Q: What does PBE+D3(BJ) give for WVS2Se2 (P3m1) (+3% biaxial strain in the (0001) plane)?
A: The total magnetic moment per atom is 0.13 Bohr magnetons per atom.

Q: What does PBE+U give for FeCo2F9 (P1)?
A: The cell length a is 5.213 Å, the b lattice parameter is 5.376 Å and the c-axis lattice parameter is 12.95 Å.

Q: What does DFT (PBEsol) give for ordered Sc0.8Al0.2N (Immm)?
A: The cell volume per atom is 10.6 Å3/atom.

Task: estimate the DFT (PBE) result for ZrGeSi2O8 (P3m1).
Answer: hole eff. mass (directional harmonic avg.) 1.864 m₀

Q: What does PET-OMat-S (machine-learned potential) give for a nanosheet of TiSTe (uniaxial strain ε_yy = +1.5%, y in-plane and ⊥ shortest lattice vector)?
A: The energy relative to the unstrained structure is 1.314 meV/atom and the in-plane uniaxial stress (+ tensile, − compressive) is 0.767 N/m.

Task: estimate the DFT-LDA result for GeSi11 (P-4m2) (biaxially strained by +3.6% in the (001) plane, cell otherwise fixed) (remark: doubtful: the gap is so narrow that the bands may be inverted).
Answer: hole eff. mass (directional harmonic avg.) 0.194 m₀

Q: What does rev-vdW-DF2 give for TiPbS2Se2 (P3m1)?
A: The cell length a is 3.684 Å, the c-axis lattice parameter is 11.86 Å, the mass density is 5.682 g/cm³, the average nearest-neighbor distance is 2.615 Å, the minimum distance from Ti to its nearest neighbors is 2.463 Å and the longest Ti–neighbour distance in the first coordination sphere is 2.623 Å.

Q: What does DFT (r2SCAN) give for B2 RuAl (remark: without LO-TO splitting)?
A: The highest Γ-point phonon frequency is 325 cm⁻¹.

Q: What does optB88-vdW give for a nanosheet of TiSeTe (using the ZrSeTe cell parameters) (remark: doubtful)?
A: The electron affinity (EA) is 4.54 eV.

Q: What does PBE0@PBE give for La2YAl3O9 (Cmmm)?
A: The calculated minimum direct band gap is 5.989 eV.

Q: What does HSE06@PBE give for AsP4TaO10 (Pc)?
A: The calculated minimum direct band gap is 3.230 eV.

Task: estimate the DFT-LDA result for Si3Ge2Sn (P3m1) (biaxially strained by -0.5% in the (0001) plane).
Answer: frequency of the lowest Γ-point optical mode (negative values denote imaginary frequencies) 59.17 cm⁻¹